Computed values

| Compound | Symmetry | System | Functional | Remark | Result |
|---|---|---|---|---|---|
| Sr2ZnGeN | P-1 | neutral Ge vacancy, 30-atom cell | HSE12s | - | density of states within about 0.4 eV of the Fermi energy 0.107 states/eV per atom |
| ordered In0.5Ga0.5Ag3 | P4/mmm | - | MS-PBEl | - | density of states within about 0.4 eV of the Fermi energy 0.301 states/eV per atom |
| bcc chromium metal | - | Co(Cr), site fraction 1/32 | r2SCAN+rVV10 | doubtful | density of states within about 0.4 eV of the Fermi energy 0.241 states/eV per atom; spin polarization near the Fermi level 45.49 %; net spin magnetisation per cell 3.699 μ_B; largest local magnetic moment (spin contribution) 2.551 μ_B |
| Au2YMg | P63/mmc | Li(Mg), site fraction 1/8 | SCAN+rVV10 | - | density of states within about 0.4 eV of the Fermi energy 0.502 states/eV per atom |
| Ir6MnTi5 | P2/m | Ta(Ti) (next to 8 Ir and 4 Ti), site fraction 1/10 | DFT-PBEsol | not the ground state | density of states within about 0.4 eV of the Fermi energy 0.797 states/eV per atom; spin polarization near the Fermi level -12.09 %; net spin magnetisation per cell 6.807 μ_B; largest local magnetic moment (spin contribution) 3.232 μ_B |
| Ga2Pd9Ta | P4/mmm | neutral Ga(Ta), 48-atom supercell | r2SCAN+SOC | - | density of states within about 0.4 eV of the Fermi energy 0.457 states/eV per atom |
| In2Sc6O | Fm-3m | - | BEEF-vdW | - | density of states within about 0.4 eV of the Fermi energy 1.066 states/eV per atom |
| Hf5C3Sn2 | P-1 | - | r2SCAN+D3(BJ)+SOC | - | density of states within about 0.4 eV of the Fermi energy 0.263 states/eV per atom |
| RuY8 | P-62m | neutral Ru(i), 27-atom supercell | rev-vdW-DF2 | - | density of states within about 0.4 eV of the Fermi energy 1.209 states/eV per atom |
| SnPd2Se3 | P-3 | neutral Ne(i), 36-atom supercell | r2SCAN+SOC | - | density of states within about 0.4 eV of the Fermi energy 0.471 states/eV per atom |
| bcc niobium metal | - | Sb(Nb), site fraction 1/54 | MS-PBEl | - | density of states within about 0.4 eV of the Fermi energy 1.306 states/eV per atom |
| Mg3Au2In | Pmc21 | neutral Au vacancy (next to 1 In and 8 Mg), 24-atom cell | hybrid DFT (HSE06) | doubtful | density of states within about 0.4 eV of the Fermi energy 0.268 states/eV per atom |